Calculated properties

r2SCAN run on ordered MgSe0.2S0.8 in C2/m, monoclinic finished: volume per atom = 18 Å3/atom
r2SCAN run on SrRh4Si3 in P21/m, monoclinic finished: volume per atom = 16 Å3/atom
r2SCANh run on HgSc2O4 in Fd-3m finished: volume per atom = 13 Å3/atom
r2SCAN run on PrMg2Rh in Cmcm, orthorhombic finished: volume per atom = 23 Å3/atom
r2SCAN run on Ag2MgGeS4 in Pc, monoclinic finished: volume per atom = 22 Å3/atom
HSE06 run on stannite-type Cu2HgGeTe4 finished: volume per atom = 29 Å3/atom
r2SCAN run on Cu2TiO3 in Cmc21, orthorhombic finished: volume per atom = 14 Å3/atom
r2SCAN run on MoRe3 in Fm-3m, cubic finished: volume per atom = 15 Å3/atom
r2SCAN run on Sr2CaSbO6 in P21/c finished: volume per atom = 14 Å3/atom
r2SCAN+rVV10 run on LiNbO3-type magnesium metastannate finished: volume per atom = 11 Å3/atom
PBEsol run on CaNb2Tc3 in P4/mmm, tetragonal finished: volume per atom = 17 Å3/atom
r2SCAN run on Hf2PdSb3 in P-4m2, tetragonal finished: volume per atom = 22 Å3/atom